DFT results

Formula  Case  Functional  Remark  ²H quadrupolar coupling constant (C_Q) [MHz]  Quadrupolar asymmetry
low-density a-InGaZnO4 (ρ = 5.53 g/cm³)  H atom (neighbours Ga at 1.58 Å (which has 3 O); nearest O at 2.76 and 2.87 Å) at an O vacancy holding one H (charge -1; as H on metal; the missing O was bonded to 2 In and 1 Ga; nearest metals Ga at 2.0 Å, In at 2.6 Å, In at 2.9 Å, Ga at 2.9 Å and Zn at 3.3 Å)  LAK on r²SCAN geometries  such values missed their lab check, which had only other elements; a learned potential made the glass; metals trap two of the electrons, and in HSE06 such forms are almost never as stable as charge +1  0.069  0.13